First-principles data

DFT (r2SCAN) gives LiBa7Ir8F48 in P1 an E_f of -2.64 eV per atom.
r2SCAN+rVV10 gives NaMgAl₆Te₁₀ in P1 an E_f of -0.63 eV per atom.
r2SCAN+rVV10 gives Al₇As₄PS₃ in Pmc2₁ an E_f of -0.82 eV per atom.
DFT (r2SCAN) predicts that Hf2NbC3 in P63mc has an E_f of -0.88 eV per atom.
DFT (r2SCAN) gives NaAgMgSiO₄ in Pc an E_f of -2.31 eV per atom.
r2SCAN+D4 predicts that Ti₂Sb₃Se₂S₂ in P-1 has an E_f of -0.93 eV per atom.
hybrid DFT (HSE06) predicts that CuHf₃V₈O₂₄ in P-1 has an E_f of -2.69 eV per atom.
DFT (r2SCAN) predicts that Li₂SrGe in Pmmn has an E_f of -0.49 eV per atom.
DFT (r2SCAN) gives Sr₃Pt₂Cu in Pnma an E_f of -0.67 eV per atom.
DFT (r2SCAN) predicts that Zr₉C₈ in P-31m has an E_f of -1.00 eV per atom.
DFT (PBEsol) predicts that LaNb₃O₉ in Pna2₁ has an E_f of -2.92 eV per atom.
DFT (r2SCAN) gives CaAgTlIn in Pnma an E_f of -0.35 eV per atom.